r2SCAN with hybrid band edges predicts that an a-La₀.₇Lu₀.₃O₁.₀₉N₀.₂₇ gate dielectric on GaN (remark: a learned potential made the glass) has a valence-edge offset (barrier for holes) of -0.519 eV.

r2SCAN+rVV10 gives cubic YPt₃ (100)/orthorhombic PbCl₂ (100) a minimum distance across the interface d_min of 2.48 Å and a dipole potential step across the interface of -0.88 eV.

HSE06+SOC predicts that ZnSe₀.₃₇₅Te₀.₆₂₅/InP on a (110) InP substrate (remark: this method failed a lab check: barrier for electrons) has a conduction band lineup (InP measured from ZnSe₀.₃₇₅Te₀.₆₂₅) of -0.642 eV.

r2SCAN+rVV10 with HSE06 band edges gives rhombohedral KPrO₂ (0001) on orthorhombic CaSO₄ (100) (remark: 4f levels left out) a valence band lineup (KPrO₂ measured from CaSO₄) of 6.42 eV and a conduction band lineup (KPrO₂ measured from CaSO₄) of 3.22 eV.

r2SCAN+rVV10 with HSE06 band edges predicts that R-3m PtCoO2(0001) on Fm-3m KH(100) (remark: this method failed a lab check: a barrier's change between two metals on one substrate) has an electron barrier height of 1.15 eV and a hole barrier height of 3.36 eV.

r2SCAN+rVV10 predicts that Pm-3m Ni3Si(100) on Pnma NiGe(001) has a separation work of 4.03 J m-2, a minimum distance across the interface d_min of 2.31 Å and a contact potential difference Φ(Ni₃Si) − Φ(NiGe) of 0.42 eV.

r2SCAN with hybrid band edges predicts that an a-Ga₀.₇Al₀.₃O₁.₀₉N₀.₂₇ gate dielectric on GaN (remark: a learned potential made the glass) has a valence-edge offset (barrier for holes) of 0.565 eV.

r2SCAN+rVV10 with HSE06 band edges predicts that Pnma Ni3B(010) on R-3m MgAl2Se4(0001) (remark: this method failed a lab check: a barrier's change between two metals on one substrate) has an electron barrier height of 0.34 eV and a hole barrier height of 1.62 eV.

r2SCAN+rVV10 with HSE06 band edges predicts that F-43m GaAs(110) on Cm AlGa3N4(010) [wurtzite (11-20)] has a valence band lineup (GaAs measured from AlGa₃N₄) of 1.53 eV and a conduction band lineup (GaAs measured from AlGa₃N₄) of -0.89 eV.

r2SCAN+rVV10 with HSE06 band edges gives cubic K₂Pt (110) on cubic ScNiBi (110) a valence band lineup (K₂Pt measured from ScNiBi) of -1.79 eV and a conduction band lineup (K₂Pt measured from ScNiBi) of -0.17 eV.

r2SCAN+rVV10 gives cubic Cu (110)/rhombohedral BaB₂O₄ (11-20) a minimum distance across the interface d_min of 1.97 Å and a dipole potential step across the interface of 2.35 eV.

r2SCAN+rVV10 with HSE06 band edges gives hexagonal LiO (0001) on monoclinic Ta₂O₅ (100) a valence band lineup (LiO measured from Ta₂O₅) of 3.33 eV and a conduction band lineup (LiO measured from Ta₂O₅) of 3.01 eV.